Within r²SCAN, tetragonal Zn₄SSeTe₂ [P4̄2m] is found to have a hole mass (harmonic mean over directions) of 0.267 m_e. HgCd4SeTe4 [R3m] was studied in SevenNet-l3i5 (machine-learned potential), where its volume equals 35 Å³/atom.